DFT results

| compound | space group | functional | remark | energy of mixing from GeSb2Te4 and GeBi2Te4 in the R3m structure [meV/atom] |
|---|---|---|---|---|
| GeBiSbTe4 | Cm | SCAN+rVV10 | doubtful: it includes the strain energy of another functional's geometry | 1.228 |